First-principles data

With HSE06 (partly with r²SCAN force constants) + T-matrix and Boltzmann transport, we obtain for substitutional As on the C site in 4H-carborundum (4H, hexagonal carbon site, +1 charge state, defect density 1e20 cm⁻³, electron-phonon scattering neglected, isotropic average) (remark: the same calculation in r2SCAN missed its lab check on dopants that give free carriers; the defect's scattering is probably a little low) a suppression of the phonon thermal conductivity at room temperature of 59 % and a thermal resistivity increment ΔW (300 K) of 3.0 m K/kW.